Simulation summary

TmAl₃B₄O₁₂ (R32, no. 155), neutral B vacancy (site 1 of 2), 40-site supercell, all Δμ = 0 relative to the elemental phases / MACE-MPA-0 (machine-learned potential) / ΔE_f 10.8 eV
Rb₂SiS₃ (C2/m, no. 12), Se replacing S (site 1 of 3), doped with 16.7% selenium / HSE06 / lattice parameter a 13.49 Å / unit-cell parameter b 6.987 Å / cell length c 9.806 Å / ⟨d⟩ from the doped site to its 2 NNs 2.345 Å / relative change in volume per atom 2.181 %
CaSnTeO6 (P312), (11-20) surface, 7.9 Å film / r2SCAN / ionisation energy 7.2 eV
SrRu2P2 (I4/mmm), Pd substituting for Ru, 1 in 10 / HSE06 / density of states within about 0.4 eV of the Fermi energy 0.234 states/eV per atom
CdGePAs (Cc) / N12 (remark: doubtful: the gap is so narrow that the bands may be inverted) / hole effective mass m_h* harmonically averaged over directions 0.066 m₀
CaNbIr₂Al (I-4m2, no. 119) / SevenNet-0 (machine-learned potential) (remark: without LO-TO splitting) / maximum zone-center phonon frequency (no LO-TO splitting) 301 cm⁻¹
Sn5Se5S (C2/m), (100) surface, 6.1 Å film / r²SCAN+SOC / work function 4.8 eV
ZrOsAs (P31m, no. 157) / HSE03 (remark: doubtful: the cell's symmetry or starting geometry may have kept it from a lower structure) / density of states within about 0.4 eV of the Fermi energy 0.412 states/eV per atom
SbTeCl, neutral Te antisite on the Cl site in a sheet, simulation box of 36 atoms / LDA (remark: doubtful) / work function 5.5 eV
ordered Cs₀.₅K₀.₅ZnSb₀.₅P₀.₅ (C2/m, no. 12) / optPBE-vdW (remark: doubtful: it includes the strain energy of another functional's geometry) / E_f -0.5 eV per atom
Ba₈Pd₃Cu (R-3m, no. 166), neutral Pd self-interstitial, simulation box of 24 atoms / PBEsol / density of states within about 0.4 eV of the Fermi energy 0.645 states/eV per atom
AuInCr₄S₈ (F-43m, no. 216), neutral Au antisite on the Cr site, 28-site supercell, all Δμ = 0 relative to the elemental phases / MS0 (remark: doubtful: it includes the strain energy of another functional's geometry) / ΔE_f 3.8 eV
(110) NbW₅Mo₄ surface (P4/mmm, no. 123), 8.9 Å thick / r²SCAN+SOC (remark: doubtful) / density of states within about 0.2 eV of the Fermi energy 0.695 states/eV per atom
La4SnPTe2 (P2/m), neutral La vacancy (next to 2 P, 1 Sn and 3 Te), 32-atom cell, from the pure elements / r²SCAN+SOC (remark: doubtful: it includes the strain energy of another functional's geometry) / ΔE_f 3.7 eV
(100) ordered TlBr₀.₈I₀.₂ surface (C2/m, no. 12), 13.5 Å thick / AM05 / ionisation energy 5.3 eV
hexagonal BN, Pb replacing B, site fraction 1/24 / r²SCAN+rVV10 / energy of substitution 8.1 eV
BaMoF6 (R-3m), (11-20) surface, 7.5 Å film / PBEsol / highest spin magnetic moment among all atomic sites 1.183 Bohr magnetons
Na₃BS₃ (C2/c, no. 15), Cl replacing S (site 2 of 2), site fraction 1/12 / PBEsol / cell spin magnetic moment 1 Bohr magnetons / highest spin magnetic moment among all atomic sites 0.237 Bohr magnetons
MnAuO₃ (P2₁/m, no. 11) / r2SCAN (remark: not the ground state) / highest spin magnetic moment among all atomic sites 3.387 Bohr magnetons
Al₂Si₂S₅O (Cm, no. 8) / r2SCAN / E_f -1.2 eV per atom
Ca₄BiTe₂Br (I4/mmm, no. 139), P replacing Bi, site fraction 1/5 / SevenNet-0 (machine-learned potential) / energy of substitution -1.0 eV
(100) Fr₂VOF₅ surface (I4mm, no. 107), 9.5 Å thick / r2SCAN / theoretical energy gap 3.0 eV
(110) Pd₂Ag₂Al surface (I4/mmm, no. 139), 8.2 Å thick / r2SCAN / mean NN distance 2.649 Å / film thickness (nucleus to nucleus) 6.318 Å / shortest nearest-neighbor distance 2.485 Å
Pt2AgSe4 (P2/m), neutral Pt vacancy (site 2 of 3), 28-atom cell / r2SCAN / average nearest-neighbor outward relaxation at the defect site -0.119 Å / maximum host-atom displacement 0.138 Å